Calculated properties

formula	symmetry	system	method	result
Hf2CrGa3	Pbcm	-	DFT (PBE)	unit-cell parameter a 8.989 Å; cell parameter along the b axis 8.487 Å; lattice constant c 5.344 Å
Ga2AlPAs2	I-4m2	uniaxially strained by +1.5% along [100], zero transverse strain	GFN1-xTB (tight binding)	strain energy Es 1.702 meV per atom; longitudinal stress in uniaxial tension (+) or compression (−) 1.545 GPa
CdSnSi2O6	C2/c	(001)-plane biaxial strain: +2.4%	r2SCAN meta-GGA	me* 1.59 m0
GaSe	-	sheet, +2% biaxial strain in its plane	DFT (PBEsol)	min. optical phonon freq. at Γ (imag. as negative) 53.32 cm-1